Simulation summary

HSE06 hybrid DFT run on 3C-SiC (space group F-43m, cubic), chlorine-on-carbon substitution (Cl_C), 3C polytype, charge +2, spin 1/2, about Td symmetry, nucleus: C with 4 Si at 1.86 to 1.89 Å, 4.49 Å from the atom with the most spin, mean of 12 alike (remark: the cell is far too small for this state) finished: ¹³C hyperfine tensor eigenvalue with the smallest absolute value = 16.3 MHz, A(¹³C) principal value (second largest in magnitude) = 16.3 MHz, ¹³C hyperfine tensor eigenvalue with the largest absolute value = 16.4 MHz, core-polarization contribution to the ¹³C isotropic hyperfine coupling constant = 0.45 MHz